First-principles data

Calculations on Ag4AuZn3 in Pmm2 with r²SCAN yield a formation energy from the elements of -0.05 eV atom⁻¹. With r2SCAN+rVV10, we obtain for Hg3SnO2F6 in P-3m1 a formation energy from the elements of -1.77 eV atom⁻¹. Calculations on Pb$_3$In$_5$ in P4/mmm with r²SCAN yield a formation energy from the elements of 0.01 eV atom⁻¹. Calculations on CuZr$_2$GeSi$_3$ in Cmcm with r²SCAN yield a formation energy from the elements of -0.59 eV atom⁻¹. With r²SCAN, we obtain for SrPbHf2O6 in Imm2 a formation energy from the elements of -3.20 eV atom⁻¹. With r²SCAN, we obtain for Pt$_3$Ni$_4$Co$_2$ in C2/m a formation energy from the elements of -0.11 eV atom⁻¹. Calculations on AlI$_4$ in P-1 with r2SCAN+rVV10 yield a formation energy from the elements of -0.56 eV atom⁻¹. With r2SCAN+rVV10, we obtain for K5PPo in P4/mmm a formation energy from the elements of -0.67 eV atom⁻¹. Calculations on GaAuSr$_2$ in Amm2 with r²SCAN yield a formation energy from the elements of -0.60 eV atom⁻¹. With r²SCAN, we obtain for TlPtZrLi in F-43m a formation energy from the elements of -0.65 eV atom⁻¹. With r²SCAN, we obtain for Y2Pt7Ga12 in P-6 a formation energy from the elements of -0.78 eV atom⁻¹. With r2SCAN+rVV10, we obtain for C$_{30}$H$_{24}$N$_4$O$_2$ in P1 a formation energy from the elements of -0.06 eV atom⁻¹. Calculations on InMgBr$_3$ in Pnma with r2SCAN+rVV10 yield a formation energy from the elements of -1.32 eV atom⁻¹. With r²SCAN, we obtain for Al$_2$IrFe in P4/mmm a formation energy from the elements of -0.62 eV atom⁻¹. With r²SCAN, we obtain for Zn$_2$CuPt$_2$CoTi$_2$ in P-4m2 a formation energy from the elements of -0.60 eV atom⁻¹. With r2SCAN+U, we obtain for BaNd2CuO5 in P4/mbm a formation energy from the elements of -2.94 eV atom⁻¹.